Computed values

amorphous SiO2 with one OH group to six Si (modelled as Si36O75H6), one NO molecule, at one cell's bottleneck, in a ring of 10 Si and 10 O atoms, centred 2.34 Å from the nearest atom of the undisturbed glass, closest contact N to O 2.51 Å
functional: rev-vdW-DF2 on r2SCAN+rVV10 geometries
remark: not checked against measurements; the glass is a bond-switching model; the search can miss sites where the gas takes an electron or reacts
barrier to permeation (highest point of the easiest path through the glass, relative to the free gas): 0.34 eV
barrier to diffusion (highest point of the easiest path through the glass, relative to the lowest site): 0.65 eV

chlorine-terminated m-HfO₂(-111) with a Cl surface density of 9.2 nm⁻², ligand transfer Cl* + Sn(acac)2 → acac* + SnCl(acac), which hands acac to a top Hf atom (originally bonded to 4 O and 3 Cl), 1.31 nm² supercell
functional: RPBE//r2SCAN+rVV10
remark: r2SCAN+rVV10 missed its lab check on barriers; a far lower form of the product probably exists; a lower path may exist; includes the strain of a crowded layer; the saddle may be that of another motion
reverse barrier (from an intermediate): 2.29 eV

ferroelectric t-PbZr₀.₅Ti₀.₅O₃(001) (P4mm) between (001)-oriented chromium plates with no voltage across them, 16 cation planes thick, ending in (Zr,Ti)O2 below and PbO above, ordered alloy, bcc Cr strained to fit the film, abrupt single-domain model, polarized away from the top interface, planes counted from the interface that the polarization points away from
functional: r2SCAN+rVV10
remark: not checked against measurements
mean cation Bader charge in cation plane 13: 1.40 e
mean cation Bader charge in cation plane 14: 2.45 e
mean cation Bader charge in cation plane 15: 1.38 e
mean cation Bader charge in cation plane 16: 1.91 e

AlCo (space group Pm-3m), mode I cleavage on (211), stepped cut, 4.88 × 7.98 Å cell
functional: RPBE on rescaled r2SCAN geometries
remark: not checked against measurements
relaxed work of separation (both faces together, for the lowest structure found in r2SCAN): 4.61 J/m²

NH2 on Te's site in free-standing monolayer 2H-MoTe2
functional: dielectric-dependent range-separated hybrid r2SCAN
remark: the defect holds the carrier little better than the perfect sheet does; the same atoms are lower as another defect; such values missed their lab check
transition level above valence band (-1/-2): 2.13 eV
transition level below conduction band (-1/-2): -0.23 eV
transition level relative to the vacuum level (-1/-2): -3.27 eV

5-layer stack of InSe in AbbA BccB CaaC BccB AbbA stacking, stacking notation starts at the bottom, capitals mark anions
functional: optB86b-vdW
remark: not checked against measurements
mean electrostatic potential at layer 2's atoms minus layer 1's (from the bottom): 11.2 mV
mean electrostatic potential at layer 3's atoms minus layer 2's (from the bottom): -7.7 mV
mean electrostatic potential at layer 4's atoms minus layer 3's (from the bottom): 7.7 mV
mean electrostatic potential at layer 5's atoms minus layer 4's (from the bottom): -11.2 mV

initially bare m-WO₃(001) after substitution of 5.5 O/nm² by 2 Br per O removed, removal of one surface atom as WO2Br2(g), 1.08 nm² supercell
functional: RPBE//r2SCAN+rVV10
remark: not checked against measurements; a rebuilt layer, which a real surface needn't reach; an upper bound
removal energy (at the easiest site found, with any ligands taken from the surface): -0.91 eV

Ge(110) terminated with one F per outermost Ge atom, etch step (*Ge)(*GeF)2GeF + NH3(g) → (*Ge)(*GeF)2Ge(NH2) + HF(g) (NH3 replacing F), 1.36 nm² supercell
functional: r2SCAN+rVV10
remark: not checked against measurements
adsorption energy before reaction (negative if bound): -0.99 eV
reaction energy (from the separated reactants to the separated products): 0.17 eV
reaction energy (from the separated reactants to the separated products, at the best site found): 0.09 eV
reaction energy (from the separated reactants to the adsorbed products, before desorption): -0.33 eV
desorption energy of the gaseous product: 0.51 eV

SiO₂ film on Si₃N₄, Si atom (bonded to 1 O at 1.61 Å and 3 N at 1.69 to 1.82 Å; bonded to the added O; 2.3 Å into the amorphous Si3N4 from the interface) at interstitial O (charge -2; 2.6 Å into the amorphous Si3N4 from the interface) in a stack
functional: PBEsol ΔSCF on HSE06 geometries
remark: atoms' shifts narrowly missed their lab check; one small model of the interface; the frozen core made Si's shifts 12% too large in test molecules
core-level Si 2p binding-energy shift (relative to the same atom without the defect): -1.34 eV
initial-state part of the Si 2p shift (relative to the same atom without the defect): -1.64 eV
final-state (screening) part of the Si 2p shift (relative to the same atom without the defect): 0.30 eV

the reaction Pt(MeCp)(CH3)3(g) + (CH3)3CNH2(g) → Pt(s) + CH3C(CH2)NH2(g) + 5 C2H4(g)
functional: r2SCAN+rVV10//rev-vdW-DF2
remark: this method missed its lab check, putting depositions too far uphill
electronic reaction energy: 3.00 eV
reaction free energy with each gas at 1 bar (200 °C): -0.25 eV
reaction free energy with each gas at 1 bar (300 °C): -0.87 eV
reaction free energy with each gas at 1 bar (400 °C): -1.47 eV

tetragonal (P42/nmc) Hf0.5Zr0.5O2 with Mg on 6.25% of the cation sites and Nb on 12.5% of the cation sites, stress-free, one quasi-random Hf13Zr13Nb4Mg2O64 cell
functional: LDA
remark: not checked against measurements; the tetragonal cell is distorted, and is tetragonal only on average
shortest edge of the pseudocubic cell: 5.004 Å
middle edge of the pseudocubic cell: 5.006 Å
longest edge of the pseudocubic cell: 5.122 Å

ZrCl₄ adsorbed on the clean Ru(10-10) surface, molecular adsorption, coverage 1.09 nm⁻²
functional: rev-vdW-DF2
shortest bond from adsorbate Zr to surface Ru: 2.58 Å